Calculated properties

ZrO$_2$ in the antipolar orthorhombic phase, space group Pbca (No. 61) (coherent with the (001) plane of the polar phase at +2% biaxial strain, in its own most stable orientation) was studied in DFT-LDA (remark: not checked against measurements), where its pseudocubic lattice parameter, shortest axis equals 4.902 Å, its intermediate axis length of the pseudocubic unit cell equals 5.117 Å and its max(a$_{pc}$, b$_{pc}$, c$_{pc}$) equals 5.318 Å.
Within DFT-LDA, tetragonal P42/nmc ZrO$_2$ with Al and W substituting 6.25% and 3.12% of the cations, respectively (zero pressure, one Zr$_{29}$Al$_2$WO$_{64}$ SQS) (remark: not checked against measurements; the tetragonal cell is distorted, and is tetragonal only on average) is found to have a pseudocubic lattice parameter, shortest axis of 5.015 Å, an intermediate axis length of the pseudocubic unit cell of 5.023 Å and a max(a$_{pc}$, b$_{pc}$, c$_{pc}$) of 5.153 Å.
polar orthorhombic (Pca21) ZrO2 with Y on 6.25% of the cation sites and compensating vacancies on 1.56% of the O sites (clamped to the polar phase's (001) plane at -1% biaxial strain, in its own lowest orientation, one quasi-random Zr30Y2O63 cell) was studied in DFT-LDA (remark: not checked against measurements), where its pseudocubic lattice parameter, shortest axis equals 4.981 Å, its intermediate axis length of the pseudocubic unit cell equals 5.097 Å and its max(a$_{pc}$, b$_{pc}$, c$_{pc}$) equals 5.168 Å.
Within DFT-LDA, monoclinic (P21/c) HfO2 with Gd on 6.25% of the cation sites and compensating vacancies on 1.56% of the O sites (clamped to the polar phase's (001) plane at +2% biaxial strain, in its own lowest orientation, one quasi-random Hf30Gd2O63 cell) (remark: not checked against measurements) is found to have a pseudocubic lattice parameter, shortest axis of 5.095 Å, an intermediate axis length of the pseudocubic unit cell of 5.107 Å and a max(a$_{pc}$, b$_{pc}$, c$_{pc}$) of 5.303 Å.
ZrO$_2$:Gd (6.25 cat%) in the monoclinic P21/c phase with compensating V_O on 1.56% of sites (zero pressure, one Zr$_{30}$Gd$_2$O$_{63}$ SQS) was studied in HSE (remark: not checked against measurements), where its pseudocubic lattice parameter, shortest axis equals 5.187 Å, its intermediate axis length of the pseudocubic unit cell equals 5.209 Å and its max(a$_{pc}$, b$_{pc}$, c$_{pc}$) equals 5.350 Å.
Within DFT-LDA, HfO$_2$ in the monoclinic P21/c structure, Sn content 3.12% of cation sites, uncompensated oxygen-vacancy content 3.12% of oxygen sites (zero pressure, one Hf$_{31}$SnO$_{62}$ SQS) (remark: not checked against measurements) is found to have a pseudocubic lattice parameter, shortest axis of 5.047 Å, an intermediate axis length of the pseudocubic unit cell of 5.123 Å and a max(a$_{pc}$, b$_{pc}$, c$_{pc}$) of 5.236 Å.
Hf$_{0.5}$Zr$_{0.5}$O$_2$:Ca (6.25 cat%) in the monoclinic P21/c phase with compensating V_O on 3.12% of sites (-2% biaxial strain relative to the polar phase's (001) plane, lowest-energy orientation for this phase, one Hf$_{15}$Zr$_{15}$Ca$_2$O$_{62}$ SQS cell) was studied in DFT-LDA (remark: not checked against measurements), where its pseudocubic lattice parameter, shortest axis equals 4.902 Å, its intermediate axis length of the pseudocubic unit cell equals 5.097 Å and its max(a$_{pc}$, b$_{pc}$, c$_{pc}$) equals 5.327 Å.
Within r²SCAN, monoclinic (P21/c) Hf0.5Zr0.5O2 with Ho on 6.25% of the cation sites and compensating vacancies on 1.56% of the O sites (stress-free, one quasi-random Hf15Zr15Ho2O63 cell) (remark: not checked against measurements) is found to have a pseudocubic lattice parameter, shortest axis of 5.167 Å, an intermediate axis length of the pseudocubic unit cell of 5.209 Å and a max(a$_{pc}$, b$_{pc}$, c$_{pc}$) of 5.336 Å.